N2H4* dissociation to 2 NH2* on Mo(321) pre-covered with 10.8 F atoms/nm², 1.11 nm² cell by optB88-vdW//rev-vdW-DF2 (remark: the same calculation in rev-vdW-DF2 missed its lab check on clean surfaces' barriers; the layer rearranges into a higher form than its reference, and a lower one may exist) → intrinsic activation energy of the surface step, from the adsorbed reactant 0.74 eV
SiH2Cl2(ads) → SiH2Cl(ads) + Cl(ads) on NbSi2(10-12) (Si termination, F precoverage 16.3 nm⁻²), 1.53 nm² cell by r2SCAN+rVV10//rev-vdW-DF2 (remark: the same calculation in rev-vdW-DF2 missed its lab check on clean surfaces' barriers; the surface itself rearranges; the layer rearranges into a lower form than its reference; it may split as it lands; the layer has a lower arrangement that the search missed; the barrier may be far too high, as the path may not begin at the reactant's lowest pose; counts from the reactant's rearranged layer; the top may be too high, as its layer is in a higher form than the reactant's; may include a further rebuilding of the surface) → intrinsic activation energy of the surface step, from the adsorbed reactant 5.93 eV
breakdown of CCHCC(O)CH2CH2CC already adsorbed on iridium (100) into CCCH2CH2CO* and CCHC* by optB88-vdW//rev-vdW-DF2 (remark: the same calculation in rev-vdW-DF2 missed its lab check) → intrinsic activation energy of the surface step, from the adsorbed reactant 1.00 eV
Al(CH3)2Cl(ads) → Al(CH3)2(ads) + Cl(ads) on Al3Ti(110) (Al termination, Al precoverage 17.1 nm⁻²), 1.4 nm² cell by RPBE//rev-vdW-DF2 → intrinsic activation energy of the surface step, from the adsorbed reactant 0.30 eV, transition-state level on the energy profile, with the gas-phase reactant as zero 0.10 eV
reaction Pt(CH2CHCH2)2* → Pt(CH2CHCH2)(CH2CHCH)* + H* on Si-terminated PtSi(011) (axes b < a < c) precovered with 3.8 N(CH3)2 per nm², 1.58 nm² cell by r2SCAN+rVV10//rev-vdW-DF2 (remark: the same calculation in rev-vdW-DF2 missed its lab check on clean surfaces' barriers) → intrinsic activation energy of the surface step, from the adsorbed reactant 1.54 eV, transition-state level on the energy profile, with the gas-phase reactant as zero -0.85 eV
loss of one H atom from adsorbed CH3N(CH2)CH3 to the Al/Ru-terminated RuAl(110) surface, leaving CH3N(CH)CH3* and H* by RPBE//rev-vdW-DF2 → intrinsic activation energy of the surface step, from the adsorbed reactant 0.25 eV
reaction Rh(acac)(cod)* → Rh(acac)* + cod* on Rh(111) precovered with 5.1 H per nm², 1.57 nm² cell, acac: acetylacetonate, cod: 1,5-cyclooctadiene by optB88-vdW//rev-vdW-DF2 (remark: the same calculation in rev-vdW-DF2 missed its lab check on clean surfaces' barriers; only an estimate, as no saddle converged) → intrinsic activation energy of the surface step, from the adsorbed reactant 1.76 eV
elementary step *CH3CH(CH2)NC(CH3)NCH(CH3)CH3 → *CH3CH(CH2)NC(CH2)NCH(CH3)CH3 + *H on the Ni/Si-terminated (010) facet of NiSi in the cell setting with b < a < c by rev-vdW-DF2 (remark: this method missed its lab check) → intrinsic activation energy of the surface step, from the adsorbed reactant 0.74 eV
reaction HfHCp(NH)Cl* → HfCp(NH)Cl* + H* on Hf/N-terminated HfN(100) by RPBE//rev-vdW-DF2 → intrinsic activation energy of the surface step, from the adsorbed reactant 0.84 eV
CH3C(CH)NC(CH2)NC(CH2)CH3* → CH3C(CH)NC(CH2)NC(CH2)CH2* + H* on Al/Cu-terminated η2-CuAl(001) (axes b < c < a) by r2SCAN+rVV10//rev-vdW-DF2 (remark: the same calculation in rev-vdW-DF2 missed its lab check) → intrinsic activation energy of the surface step, from the adsorbed reactant 1.09 eV
Al(CH3CH(CH2)CH3)3F(a) → Al(CH3CH(CH2)CH3)2F(a) + CH3CH(CH2)CH3(a) on Al-terminated D0_23-type ZrAl3(110) by optB88-vdW//rev-vdW-DF2 (remark: the same calculation in rev-vdW-DF2 missed its lab check) → intrinsic activation energy of the surface step, from the adsorbed reactant 0.66 eV
reaction Al(CH3)* → Al* + CH3* on Al-terminated Al3Ta(110) precovered with 9.3 C per nm², 1.4 nm² cell by RPBE//rev-vdW-DF2 (remark: the surface itself rearranges; the layer rearranges into a lower form than its reference; the layer has a lower arrangement that the search missed; counts from the reactant's rearranged layer; the top may be too high, as its layer is in a higher form than the reactant's; the search may have missed a lower arrangement of the layer; may include a further rebuilding of the surface) → intrinsic activation energy of the surface step, from the adsorbed reactant 0.38 eV
the reaction Cu(hfac)(cod)* → Cu(cyclo[CCH2CH2CHCHCH2CH2CH])(hfac)* + H* on Al-terminated θ-CuAl2(001) precovered with 15.9 Al per nm², 1.83 nm² cell, cod: 1,5-cyclooctadiene, hfac: hexafluoroacetylacetonate by RPBE//rev-vdW-DF2 (remark: the surface itself rearranges) → intrinsic activation energy of the surface step, from the adsorbed reactant 1.94 eV, transition-state level on the energy profile, with the gas-phase reactant as zero 1.07 eV
CH3NH(a) → CH3(a) + NH(a) at the Al-terminated NiAl(100) surface by RPBE//rev-vdW-DF2 → intrinsic activation energy of the surface step, from the adsorbed reactant 2.18 eV
reaction SiH2SiH2* → 2 SiH2* on Ni-terminated δ-Ni2Si(100) (axes b < a < c) precovered with 2.9 PF3 per nm², 1.05 nm² cell by rev-vdW-DF2 (remark: this method missed its lab check on clean surfaces' barriers; the layer rearranges into a higher form than its reference, and a lower one may exist; an earlier saddle may be higher) → intrinsic activation energy of the surface step, from the adsorbed reactant 0.96 eV, Ea of the reverse step, with the products adsorbed apart as the reference 0.78 eV, change in apparent activation energy relative to the clean surface, both measured from the gas phase 0.70 eV
reaction Ru(Me-amd)2(CO)2* → Ru(CH3NC(CH3)NCH2)(Me-amd)(CO)2* + H* on Ru(10-15) precovered with 11.8 H per nm², 1.69 nm² cell, Me-amd: N,N'-dimethylacetamidinate by r2SCAN+rVV10//rev-vdW-DF2 (remark: the same calculation in rev-vdW-DF2 missed its lab check on clean surfaces' barriers; an adsorbed state may be short-lived) → intrinsic activation energy of the surface step, from the adsorbed reactant 1.03 eV